Al-terminated CsCl-type NiAl(111) with 15.6 O atoms per nm², deposited at random and annealed, mean of 2 samples, 128 Å² surface cell / r²SCAN / average Al–O bond length between deposited atoms and the substrate 1.79 angstrom / average Ni–O bond length between deposited atoms and the substrate 2.03 angstrom
O/IrAl(110), CsCl-type substrate, O coverage of 7.9 atoms/nm² after random deposition and anneal, arithmetic mean, n = 2 samples, simulation cell 101 Å² in area / r²SCAN / average Al–O bond length between deposited atoms and the substrate 1.79 angstrom / average Ir–O bond length between deposited atoms and the substrate 2.19 angstrom
L12 Al3Zr(111) under a thin melt-quenched SiO2 layer, layer of 39 atoms per nm², mean of 2 samples, 116 Å² surface cell / r²SCAN (remark: a learned potential made the layer) / average Al–O bond length between deposited atoms and the substrate 1.81 angstrom / average Al–Si bond length between deposited atoms and the substrate 2.64 angstrom / average Zr–O bond length between deposited atoms and the substrate 2.22 angstrom
L1_2-ordered Al3Li(111) with a single O adatom per supercell, simulation cell covering 111 Å² of surface / r²SCAN / average Al–O bond length between deposited atoms and the substrate 1.77 angstrom / average Li–O bond length between deposited atoms and the substrate 1.82 angstrom
SiO2/OsAl(110) interface with a thin melt-quenched SiO2 layer on CsCl-type OsAl, layer atom density 38 per nm², sample mean (N = 2), simulation cell area 102 Å² / r²SCAN (remark: a learned potential made the layer; the bare face reconstructs in this cell) / average Al–O bond length between deposited atoms and the substrate 1.86 angstrom / average Os–O bond length between deposited atoms and the substrate 2.23 angstrom / average Os–Si bond length between deposited atoms and the substrate 2.40 angstrom